Q: What does DFT (r2SCAN) give for TiRhIrZn (F4̄3m, No. 216)?
A: The plasma energy ħω_p is 2.20 eV, the square root of the mean-square Fermi velocity is 5.43 ×10⁵ m/s and the resistivity–mean free path product (ρλ) is 56.9 ×10⁻¹⁶ Ω m².

Q: What does DFT (r2SCAN) give for MgNiRh₄Ga₂ (P4/mmm, No. 123)?
A: The plasma energy ħω_p is 4.05 eV, the square root of the mean-square Fermi velocity is 5.69 ×10⁵ m/s, the resistivity–mean free path product (ρλ) is 21.4 ×10⁻¹⁶ Ω m², the minimum unscreened plasma frequency is 3.75 eV, the maximum plasma energy ħω_p is 4.19 eV and the resistivity scaling figure of merit ρλ for the best axis is 20.1 ×10⁻¹⁶ Ω m².